Computed values

## SrZn4Ge3 in P4/mmm
mBEEF results
average DOS within approximately ±0.4 eV of the Fermi level: 0.215 states/eV per atom

## HfPd9Zn2 in P4/mmm, gold at the palladium position (site 3 of 4), site fraction 1/18
r²SCAN+rVV10 results
average DOS within approximately ±0.4 eV of the Fermi level: 0.695 states/eV per atom